* metathesis reaction AlH(CH3)2 + SiCl(CH3)3 → AlH(CH3)Cl + Si(CH3)4 in the gas phase: PW6B95-D3(BJ)//ωB97X-D3(BJ) (remark: not checked against measurements) enthalpy change of the reaction at 298 K -55.1 kJ mol⁻¹
* the gas-phase ligand exchange Nb(CH3O)5 + Zn(C2H5)2 → Nb(C2H5)(CH3O)4 + Zn(C2H5)(CH3O): r2SCAN-D4//ωB97X-D3(BJ) (remark: not checked against measurements) enthalpy change of the reaction at 298 K 69.6 kJ mol⁻¹